First-principles data

| Compound | Symmetry | System | Method | Remark | Result |
|---|---|---|---|---|---|
| ScRh3B4 | P6_3/m | neutral missing Rh atom, 32-atom cell, from the pure elements | r2SCAN+SOC | doubtful: it includes the strain energy of another functional's geometry | ΔEf 3.43 eV |
| Sr2CaAu2 | P4/mbm | - | MS-B86bl | - | density of electronic states g(E) within roughly 0.4 eV on either side of the Fermi level 0.577 states/eV per atom |
| ordered Mg0.25Cd0.75Se | P-43m | - | HSE06 hybrid DFT | - | harmonic average of the effective mass of holes over crystal directions 0.336 mₑ; excess enthalpy over a mechanical mixture of F-43m CdSe and F-43m MgSe 1.531 meV per atom |
| karrooite (magnesium dititanate) | Cmcm | Ga at the Mg position, 25% Ga | vdW-DF-cx | doubtful | net spin magnetisation per cell 0.452 μB; maximum local spin moment 0.067 μB |